Computed values

Y5ZrZn6 (Cmmm) was studied in r2SCAN meta-GGA, where its EFG Vzz (Zr) equals -1.78 ×10²¹ V/m², its EFG asymmetry (Zr) equals 0.50, its magnitude of the Zr quadrupole coupling constant equals 7.57 MHz and its highest-frequency Zr NQR line equals 2.18 MHz.
K2CoSnO4 (I-4) was studied in r2SCAN+U shifted to the HSE06 gap, where its calculated offset of the absorption onset above the band gap equals 0.51 eV, its energy at which direct absorption first reaches 10 per micrometre equals 4.38 eV, its direct contribution to the absorption coefficient at 589 nm equals 0.00 per μm and its theoretical maximum power conversion efficiency of a 0.5 μm thick solar cell from direct absorption equals 4.4 %.
Within r2SCAN meta-GGA, scandium iron aluminum germanide (Sc3FeAl3Ge2) (P-62m, #189) is found to have a total magnetic moment per atom of 0.00 Bohr magnetons per atom.
Within r2SCAN+rVV10, C4H5O2N3 (P21) is found to have an average atomic basin volume of carbon from Bader analysis of 7.6 Å3, an average atomic basin volume of hydrogen from Bader analysis of 3.1 Å3, an average atomic basin volume of oxygen from Bader analysis of 16.5 Å3 and an average atomic basin volume of nitrogen from Bader analysis of 13.2 Å3.
Within r2SCAN+rVV10, RaBrCl (Pnma) is found to have an enthalpy of formation of -2.78 eV per atom.
the Ti-Mn-Ru-Al compound Ti3MnRu2Al3 (P-62m, #189) was studied in r2SCAN meta-GGA, where its incompressibility equals 172 GPa.
Within r2SCAN meta-GGA, indium sulfide (InS) (Pnnm, #58) is found to have an energy separation between the two highest valence bands of 0.51 eV.
Within r2SCAN meta-GGA, Ho4O4(BO3)Cl (P21/c, #14) is found to have an incompressibility of 125 GPa.
Within r2SCAN meta-GGA, the La-Cu-Zn-In compound LaCuZnIn (F-43m, #216) is found to have an enthalpy of formation of -0.36 eV per atom.
Within r2SCAN meta-GGA, the Ca-Ag-Zn compound Ca2Ag3Zn4 (Fmmm, #69) is found to have an absorption cross section per unit volume of a small sphere in water from 400 to 700 nm of 18 μm²/μm³ and an absorption cross section per unit volume of a small sphere in water from 700 to 1350 nm of 2.4 μm²/μm³.
Within r2SCAN meta-GGA, La5As2O10Br (C2/m, #12) is found to have an EFG Vzz (As) of -25.5 ×10²¹ V/m², an EFG asymmetry (As) of 0.18, a magnitude of the As quadrupole coupling constant of 192 MHz, a highest-frequency As NQR line of 96.3 MHz, an EFG Vzz (Br) of 7.75 ×10²¹ V/m² and an EFG asymmetry (Br) of 0.74.
Within r2SCAN meta-GGA, the Pd-Cu-In compound Pd6CuIn3 (P21/m, #11) is found to have an average atomic basin volume of palladium from Bader analysis of 17.1 Å3, an average atomic basin volume of copper from Bader analysis of 12.2 Å3 and an average atomic basin volume of indium from Bader analysis of 15.2 Å3.